Computed values

The (10-10) surface of AlTiSiN (P63mc) (4.9 Å film) was studied in SOGGA (remark: doubtful: the gap is so narrow that the bands may be crossed or inverted), where its calculated smallest direct gap equals 0.149 eV.
P replacing Te (PTe) in ordered YTe0.5S0.5 (R3m, no. 160) (substitution level 1/13) was studied in PET-OMAD-S (machine-learned potential), where its substitution energy equals 0.15 eV.
Within DFT-r2SCAN, Ag3Cu (R-3m) is found to have a volume of 15.9 Å³ per atom.
Within DFT-PBEsol, a neutral vacant Mg site (VMg) (site 2 of 3) in Mg3CdZn2S6 (R3m, no. 160) (48-atom supercell) (remark: doubtful: the moment doesn't fit the electron count, so bands are partly filled on this k-mesh) is found to have a net spin moment of the cell of 1.556 μB and a largest spin moment on one atom of 0.284 μB.
HgSnBi2 (Fm-3m, no. 225) was studied in r²SCAN+SOC (remark: doubtful: it includes the strain energy of another functional's geometry), where its formation energy equals 0.18 eV per atom.
Within DFT-r2SCAN, a neutral vacant Si site (VSi) (site 1 of 2) in ordered Ge0.7Si0.3 (I-4m2, no. 119) (50-atom supercell) (remark: doubtful) is found to have a net spin moment of the cell of 0.250 μB and a largest spin moment on one atom of 0.021 μB.
A two-dimensional (2D) nanosheet of Bi2Se2Te (R3m, no. 160) (3 layers thick) was studied in r²SCAN+D3(BJ) (remark: doubtful), where its ionization potential equals 4.69 eV.
Within DFT-HSE06, NaF3 (R-3m) is found to have a lattice constant a of 3.665 Å, a lattice constant c of 15.94 Å, a density of 2.149 g/cm³, a mean distance to the nearest neighbour of 1.839 Å and a shortest distance between two atoms of 1.675 Å.
Within PET-MAD-S 1.6 (machine-learned potential), Bi replacing In (BiIn) in D019 Ti3In (substitution level 1/6) is found to have a substitution energy of -0.02 eV.
Within DFT-r2SCAN, Cd replacing Ga (CdGa) (4-fold site) in La2Pd4Ga3Si (C222, no. 21) (substitution level 1/9) is found to have a substitution energy of 0.83 eV.
Within r²SCAN+rVV10, LaCrP2O8 (P-3, no. 147) is found to have a largest spin moment on one atom of 2.550 μB.
Within DFT-r2SCAN, Au substituting for Ti (15-fold site) in Ti5Ge3 (P63/mcm) (1 in 20) is found to have a density of states within about 0.4 eV of the Fermi level of 0.667 states/eV per atom.
Br substituting for O (4-fold site) in Zr3GeO8 (Fmm2) (1 in 16) was studied in DFT-HSE06, where its lattice constant a equals 5.128 Å, its lattice constant c equals 10.68 Å, its mean distance from the doped site to its nearest neighbour equals 2.503 Å and its change in volume per atom equals 6.852 %.
Within DFT-r2SCAN, Hf8AlGa3S2 (P1, no. 1) is found to have a formation energy of -0.79 eV per atom.
Within r²SCAN+SOC, B substituting for C in Hf2CSb (R-3m) (1 in 7) (remark: doubtful: it includes the strain energy of another functional's geometry) is found to have a substitution energy of 0.52 eV.
Within DFT-HSE06, the (110) surface of MgRuGa (I4mm) (9.0 Å film) is found to have a calculated band gap of 0.00 eV.
Within DD-r²SCANH, a neutral Mn-on-Sn antisite (MnSn) in Ba3MnSn2O9 (P-3m1, no. 164) (30-atom supercell) is found to have a calculated widest gap near the Fermi level of 1.003 eV, a calculated gap between filled and empty levels of 1.003 eV, a net spin moment of the cell of 9 μB and a largest spin moment on one atom of 3.023 μB.
A two-dimensional (2D) nanosheet of AgSbGa2S5 was studied in DFT-r2SCAN (remark: doubtful), where its work function equals 3.81 eV.
Within WC, Sc3NiZn2 (P2/m) is found to have a density of states within about 0.4 eV of the Fermi level of 0.767 states/eV per atom.
Within DFT-HSE06, Sc3Pd12In (P4/mmm) is found to have a density of states within about 0.4 eV of the Fermi level of 0.414 states/eV per atom.
V substituting for W in TaW2Mo2 (R-3m) (1 in 14) was studied in r²SCAN+D3(BJ)-ATM, where its substitution energy equals -0.18 eV.
A neutral vacant Ba site (VBa) (3-fold site) in Ba3Sc2Bi4 (C2/m, no. 12) (27-atom supercell) was studied in DFT-r2SCAN, where its mean outward shift of the defect site's first shell of neighbours equals -0.139 Å and its largest shift of a host atom equals 0.286 Å.
a (010)-oriented beta-NaFeO2-type CdGeN2 surface (slab thickness = 10.3 Å) was studied in HSEsol+SOC (remark: doubtful: it includes the strain energy of another functional's geometry), where its surface energy equals 1.70 J/m².
MoGe2O6 (C2/c, no. 15) was studied in DFT-r2SCAN, where its shortest distance between two atoms equals 1.727 Å.